Calculated properties

Calculations on ScMnPd2 (Fm-3m) with r2SCAN yield a total magnetic moment per atom of 1.1 Bohr magnetons per atom.

Calculations on LiLuS₂ (No. 166) with HSE06 yield a total magnetic moment per atom of 0.0 Bohr magnetons per atom.

Calculations on NaLiO (No. 189) with r2SCAN yield a total magnetic moment per atom of 0.0 Bohr magnetons per atom.

With r2SCAN, we obtain for Mn₂ReO₆ (No. 162) a total magnetic moment per atom of 0.0 Bohr magnetons per atom.

Calculations on V₃Ni₂Si (No. 227) with r2SCAN+rVV10 yield a total magnetic moment per atom of 0.8 Bohr magnetons per atom.

With r2SCAN+U, we obtain for Ca2MnTeO6 (R-3) a total magnetic moment per atom of 0.0 Bohr magnetons per atom.

With r2SCAN+U, we obtain for Li2Y2MoO5 (C2/c) a total magnetic moment per atom of 0.0 Bohr magnetons per atom.

With r2SCAN, we obtain for Ti3Fe4Sb3 (P3m1) (remark: the magnetic order is undecided) a total magnetic moment per atom of 0.0 Bohr magnetons per atom.

With r2SCAN+rVV10, we obtain for KNaCaCl₄ (No. 74) a total magnetic moment per atom of 0.0 Bohr magnetons per atom.

With PBE, we obtain for Cs₂TiTe₃ (No. 12) a total magnetic moment per atom of 0.0 Bohr magnetons per atom.

With r2SCAN, we obtain for CoWN₂ (No. 160) a total magnetic moment per atom of 0.0 Bohr magnetons per atom.

Calculations on Na₂LiCuTe₂ (No. 115) with r2SCAN yield a total magnetic moment per atom of 0.0 Bohr magnetons per atom.

With PBE, we obtain for manganese antimony telluride (MnSb₂Te₄) (No. 166) a total magnetic moment per atom of 0.0 Bohr magnetons per atom.

Calculations on LiCaVO4 (Imma) with r2SCAN yield a total magnetic moment per atom of 0.0 Bohr magnetons per atom.

With HSE06, we obtain for Ba₅Lu₂Hf₅O₁₈ (No. 4) a total magnetic moment per atom of 0.0 Bohr magnetons per atom.

Calculations on Tl₄Cu₃F₁₂ (No. 2) with PBE yield a total magnetic moment per atom of 0.1 Bohr magnetons per atom.

Calculations on CsCl-type nickel beryllide with r2SCAN+rVV10 yield a total magnetic moment per atom of 0.0 Bohr magnetons per atom.

Calculations on BiPt₃Se₅ (No. 159) with r2SCAN yield a total magnetic moment per atom of 0.0 Bohr magnetons per atom.

With r2SCAN+D3, we obtain for Br (Fm-3m) a total magnetic moment per atom of 0.0 Bohr magnetons per atom.

With PBE, we obtain for Rb₃Mo₂Cl₉ (No. 160) a total magnetic moment per atom of 0.0 Bohr magnetons per atom.

Calculations on KPtBi (P213) with r2SCAN yield a total magnetic moment per atom of 0.0 Bohr magnetons per atom.

Calculations on Lu₂Pt₂Al (No. 71) with r2SCAN yield a total magnetic moment per atom of 0.0 Bohr magnetons per atom.

With PBEsol, we obtain for Ta₂ReTc (No. 225) a total magnetic moment per atom of 0.0 Bohr magnetons per atom.

Calculations on CsHfF5 (Amm2) with PBE0 yield a total magnetic moment per atom of 0.0 Bohr magnetons per atom.

With r2SCAN, we obtain for Li₂EuCu₂ (No. 139) a total magnetic moment per atom of 1.4 Bohr magnetons per atom.

Calculations on Cs₂NiVF₆ (No. 225) with r2SCAN yield a total magnetic moment per atom of 0.5 Bohr magnetons per atom.

With r2SCAN, we obtain for AgCrTiSe₄ (No. 46) a total magnetic moment per atom of 0.0 Bohr magnetons per atom.

With r2SCAN, we obtain for Ta2V3Ge (P63/mmc) a total magnetic moment per atom of 0.0 Bohr magnetons per atom.

With r2SCAN+U, we obtain for manganese(II) chromate (MnCrO₄) (No. 14) a total magnetic moment per atom of 0.8 Bohr magnetons per atom. Experimentally, Mn0.5Cr0.5O2 (alloy, orthorhombically distorted rutile, CaCl2 type, Pnnm) has a saturation moment per atom of 0.107 μB.

Calculations on K₃Fe₂F₇ (No. 139) with r2SCAN yield a total magnetic moment per atom of 0.0 Bohr magnetons per atom.

With PBE, we obtain for Cs₅GdTe₄ (No. 59) a total magnetic moment per atom of 0.7 Bohr magnetons per atom.

With PBE, we obtain for Cs₂NiP₂ (No. 63) a total magnetic moment per atom of 0.0 Bohr magnetons per atom.